Calculations on HfTi2Pd4Sb4 [I-42m] with r²SCAN yield a mean Bader basin volume (Hf) of 14.7 Å³, a mean Bader basin volume (Ti) of 11.5 Å³, a mean Bader basin volume (Pd) of 22.4 Å³ and a mean Bader basin volume (Sb) of 27.8 Å³.
With r²SCAN, we obtain for Nb2Pt9Al [P4/mmm] a mean Bader basin volume (Nb) of 11.6 Å³, a mean Bader basin volume (Pt) of 17.3 Å³ and a mean Bader basin volume (Al) of 5.9 Å³.
Calculations on Mg2ScTaN4 [P2/m] with r²SCAN yield a mean Bader basin volume (Mg) of 4.8 Å³, a mean Bader basin volume (Sc) of 8.2 Å³, a mean Bader basin volume (Ta) of 9.7 Å³ and a mean Bader basin volume (N) of 14.5 Å³.
Calculations on Y2Zr2O7 [C2/m] with r²SCAN yield a mean Bader basin volume (Y) of 13.4 Å³, a mean Bader basin volume (Zr) of 11.7 Å³ and a mean Bader basin volume (O) of 18.5 Å³.